Computed values

compound; space group; system; theory; remark; average Fermi velocity [10⁵ m/s]
lanthanum bismuthide; P4/mmm, #123; under an applied pressure of 3 GPa; SCAN; doubtful; 3.902